DFT results

- ZrGeSi<sub>2</sub>N<sub>4</sub>O<sub>2</sub> (space group #1): SevenNet-0 (machine-learned potential) heat of formation -1.40 eV/atom
- α-Ga2O3 (space group R-3c): rSCAN (remark: doubtful: it includes the strain energy of another functional's geometry) heat of formation -2.09 eV/atom; vs expt.: Ga2O3 (β, C2/m): formation enthalpy = -2.258 eV/atom (298 K)
- In<sub>3</sub>GaN<sub>3</sub>As (space group #156): r2SCAN+rVV10 (remark: doubtful: it includes the strain energy of another functional's geometry) heat of formation -0.02 eV/atom
- FeNiSi<sub>2</sub> (space group #31): MACE-MPA-0 (machine-learned potential) heat of formation -0.49 eV/atom
- cotunnite-type thorium disulfide: rSCAN (remark: doubtful: it includes the strain energy of another functional's geometry) heat of formation -2.30 eV/atom; vs expt.: formation enthalpy = -626.3 kJ/mol (298 K)
- Al<sub>3</sub>Ga<sub>2</sub>P<sub>3</sub>As<sub>2</sub> (space group #8): PET-OMat-S (machine-learned potential) heat of formation -0.49 eV/atom
- TiIrO<sub>4</sub> (space group #65): MACE-MPA-0 (machine-learned potential) heat of formation -1.95 eV/atom
- ordered InSe<sub>0.75</sub>S<sub>0.25</sub> (space group #12): r2SCAN+D4 (remark: doubtful: it includes the strain energy of another functional's geometry) heat of formation -0.68 eV/atom
- B-tantalum pentoxide: DFT-PBEsol heat of formation -2.90 eV/atom; vs expt.: Ta2O5 (phase not stated): formation enthalpy = -2090 kJ/mol (298 K)
- Ga<sub>2</sub>AlPAs<sub>2</sub> (space group #5): MACE-MPA-0 (machine-learned potential) heat of formation -0.43 eV/atom
- lead selenite (space group #11): r2SCAN+rVV10 (remark: doubtful: it includes the strain energy of another functional's geometry) heat of formation -1.20 eV/atom; vs expt.: formation enthalpy = -537.6 kJ/mol, or -1.114 eV/atom (monoclinic, 298 K)
- LaYCl6 (space group P-6): DFT-PBEsol heat of formation -2.41 eV/atom
- sodium tetrabromogallate (space group #63): MACE-MPA-0+D3(BJ) (machine-learned potential) heat of formation -1.35 eV/atom
- Ga<sub>2</sub>Al<sub>2</sub>Se<sub>3</sub>S<sub>3</sub> (space group #8): DFT-r2SCAN (remark: doubtful: it includes the strain energy of another functional's geometry) heat of formation -0.84 eV/atom
- BaCa<sub>3</sub>Zr<sub>4</sub>O<sub>12</sub> (space group #111): DFT (LDA) (remark: doubtful: it includes the strain energy of another functional's geometry) heat of formation -3.62 eV/atom
- VSnS<sub>2</sub>Se<sub>2</sub> (space group #6): PBE+D3(BJ) heat of formation -0.54 eV/atom
- BaSr<sub>3</sub>Sn<sub>4</sub>O<sub>12</sub> (space group #229): DFT-PBE heat of formation -2.03 eV/atom
- ZrMoS<sub>4</sub> (space group #59): PBE+D3(BJ) heat of formation -1.13 eV/atom
- Y<sub>4</sub>O<sub>3</sub>S<sub>3</sub> (space group #6): DFT-r2SCAN (remark: doubtful: it includes the strain energy of another functional's geometry) heat of formation -3.12 eV/atom
- nickel phosphorus trisulfide (space group #12), atomically thin sheet, 1-layer: DFT (LDA) (remark: not the ground state; doubtful: it includes the strain energy of another functional's geometry) heat of formation -0.33 eV/atom
- IrPtGe<sub>2</sub> (space group #26): DFT-PBE heat of formation -0.43 eV/atom
- CoNiCu2 (space group Pmmm): DFT-PBEsol heat of formation 0.13 eV/atom
- Li<sub>4</sub>Mg<sub>8</sub>Ga<sub>3</sub>Ag (space group #221): PBE+D3(BJ) (remark: doubtful: it includes the strain energy of another functional's geometry) heat of formation -0.23 eV/atom
- Li<sub>2</sub>CuW<sub>2</sub>O<sub>8</sub> (space group #2): DFT-PBE heat of formation -1.95 eV/atom
- ordered ZnS<sub>0.5</sub>Se<sub>0.5</sub> (space group #156): PET-OMAD-S (machine-learned potential) heat of formation -0.74 eV/atom
- MnNiTe<sub>2</sub> (space group #164): DFT-PBE (remark: doubtful: it includes the strain energy of another functional's geometry) heat of formation -0.12 eV/atom
- ordered P<sub>2</sub>Se<sub>0.5</sub>S<sub>2.5</sub> (space group #8): PBE+D3(BJ) heat of formation -0.12 eV/atom
- CdGa4As4Se (space group R3m): DFT-PBE heat of formation -0.38 eV/atom
- Al3InGa2As6 (space group P1): MACE-MPA-0 (machine-learned potential) heat of formation -0.39 eV/atom
- ordered Mg<sub>0.75</sub>Zn<sub>0.25</sub>I<sub>2</sub> (space group #164): PET-MAD-S 1.6+D3(BJ) (machine-learned potential) heat of formation -1.32 eV/atom
- ordered Ga<sub>0.2</sub>Al<sub>0.8</sub>P (space group #82): SevenNet-0 (machine-learned potential) heat of formation -0.61 eV/atom
- Fe<sub>5</sub>Co<sub>2</sub> (space group #69): DFT-PBEsol (remark: doubtful: it includes the strain energy of another functional's geometry) heat of formation 0.03 eV/atom